Calculated properties

r²SCAN gives SnSrTeO<sub>6</sub> (space group P312, No. 149) an E<sub>f</sub>(V_O) at the surface of 2.55 eV.
r2SCAN+U gives V<sub>6</sub>Mg<sub>2</sub>Cu<sub>8</sub>BaO<sub>26</sub> (space group Pm, No. 6) an E<sub>f</sub>(V_O) at the surface of 1.43 eV.
r2SCAN+U predicts that Ba3FeSbO7 (space group I4mm) has an E<sub>f</sub>(V_O) at the surface of 1.42 eV.
r2SCAN+U gives Mo<sub>2</sub>La<sub>2</sub>O<sub>7</sub> (space group Pnnm, No. 58) an E<sub>f</sub>(V_O) at the surface of 3.99 eV.
r2SCAN+U gives La3WO7 (space group P21/m) an E<sub>f</sub>(V_O) at the surface of 5.25 eV.
r2SCAN+U with 5 eV on Ni gives SrNi<sub>2</sub>As<sub>2</sub>O<sub>8</sub> (space group R-3, No. 148) (element: O, u: Ni 5) an E<sub>f</sub>(V_O) at the surface of 2.64 eV.
r2SCAN+U gives CaBiCrO5 (space group Pbca) an E<sub>f</sub>(V_O) at the surface of 2.09 eV.
r2SCAN+U predicts that Mo<sub>5</sub>GdO<sub>8</sub> (space group P2<sub>1</sub>/c, No. 14) has an E<sub>f</sub>(V_O) at the surface of 3.59 eV.
r2SCAN+U with 2.7 eV on V predicts that CrVMoO7 (space group P-1) (element: O, u: V 2.7) has an E<sub>f</sub>(V_O) at the surface of 3.83 eV.
r²SCAN predicts that zinc tungstate (ZnWO<sub>4</sub>) (space group P2/c, No. 13) has an E<sub>f</sub>(V_O) at the surface of 4.78 eV.
r2SCAN+U gives VLiSiO<sub>4</sub> (space group Cmcm, No. 63) an E<sub>f</sub>(V_O) at the surface of 5.34 eV.
r²SCAN predicts that AlBaBO<sub>4</sub> (space group Cm, No. 8) has an E<sub>f</sub>(V_O) at the surface of 5.52 eV.
r²SCAN predicts that Ta<sub>2</sub>Bi<sub>4</sub>O<sub>11</sub> (space group P-1, No. 2) has an E<sub>f</sub>(V_O) at the surface of 3.22 eV.
r2SCAN+U predicts that Mo<sub>4</sub>Y<sub>2</sub>O<sub>15</sub> (space group P2<sub>1</sub>/c, No. 14) has an E<sub>f</sub>(V_O) at the surface of 3.63 eV.
r²SCAN gives ZrCaGeO<sub>5</sub> (space group P-1, No. 2) an E<sub>f</sub>(V_O) at the surface of 2.84 eV.
r²SCAN gives strontium orthoborate (Sr<sub>3</sub>(BO<sub>3</sub>)<sub>2</sub>) (space group R-3c, No. 167) an E<sub>f</sub>(V_O) at the surface of 6.41 eV.
r2SCAN+U predicts that wolframite nickel(II) tungstate (element: O, face: (0 0 1)) has an E<sub>f</sub>(V_O) at the surface of 3.82 eV.
r2SCAN+U predicts that V<sub>4</sub>SrO<sub>8</sub> (space group C2/m, No. 12) (element: O, face: (1 1 -2)) has an E<sub>f</sub>(V_O) at the surface of 3.95 eV.
r2SCAN+U predicts that Ni<sub>9</sub>ZnO<sub>10</sub> (space group P-1, No. 2) has an E<sub>f</sub>(V_O) at the surface of 4.74 eV.
r2SCAN+U gives BaVSi2O7 (space group Cmcm) an E<sub>f</sub>(V_O) at the surface of 6.02 eV.
r2SCAN+U gives CoSrGe<sub>2</sub>O<sub>6</sub> (space group C2/c, No. 15) an E<sub>f</sub>(V_O) at the surface of 2.75 eV.
r²SCAN predicts that NaDyW2O8 (sodium dysprosium tungstate) (space group No. 82) has an E<sub>f</sub>(V_O) at the surface of 4.92 eV.
r²SCAN predicts that CrK<sub>2</sub>O<sub>3</sub> (space group C2/c, No. 15) has an E<sub>f</sub>(V_O) at the surface of 4.89 eV.
r2SCAN+U predicts that double perovskite Ba2NiMoO6 (space group Fm-3m) has an E<sub>f</sub>(V_O) at the surface of 2.79 eV.
r2SCAN+U gives V<sub>3</sub>Th<sub>2</sub>KO<sub>12</sub> (space group C2/c, No. 15) an E<sub>f</sub>(V_O) at the surface of 3.88 eV.
r2SCAN+U predicts that nickel(II) orthosilicate spinel (element: O, face: (1 0 0)) has an E<sub>f</sub>(V_O) at the surface of 3.57 eV.
r²SCAN predicts that barium yttrium oxide (BaY<sub>2</sub>O<sub>4</sub>) (space group Pnma, No. 62) has an E<sub>f</sub>(V_O) at the surface of 6.26 eV.
r2SCAN+U gives MnCoMg<sub>30</sub>O<sub>32</sub> (space group P4/mmm, No. 123) an E<sub>f</sub>(V_O) at the surface of 6.32 eV.
r2SCAN+U predicts that Y2MoO5 (space group Pnma) has an E<sub>f</sub>(V_O) at the surface of 4.38 eV.
r2SCAN+U predicts that NiTiTeO6 (space group #163) has an E<sub>f</sub>(V_O) at the surface of 2.19 eV.
r2SCAN+U with 4 eV on Fe predicts that Fe<sub>2</sub>GeO<sub>5</sub> (space group P-1, No. 2) (element: O, u: Fe 4) has an E<sub>f</sub>(V_O) at the surface of 1.99 eV.
r2SCAN+U predicts that V<sub>3</sub>Ni<sub>3</sub>Li<sub>4</sub>Sb<sub>2</sub>O<sub>16</sub> (space group Cm, No. 8) has an E<sub>f</sub>(V_O) at the surface of 2.72 eV.